DFT results

Q: What does r²SCAN give for YbHfTa2Ge2 (space group P4mm, No. 99)?
A: The atomic volume is 20 A^3/atom.

Q: What does r2SCAN+rVV10 give for TlHgF3 (space group Pnma, No. 62)?
A: The atomic volume is 18 A^3/atom.